Simulation summary

r2SCAN predicts that Fe_Zn in Sc4ZnN3 [P63/mmc] (16.7% Fe-doped) has an a-axis length of 3.187 Å, a unit-cell parameter c of 24.62 Å, an average bond length at the dopant site (12 nearest neighbors) of 3.075 Å and a change in cell volume per atom of -0.383 %.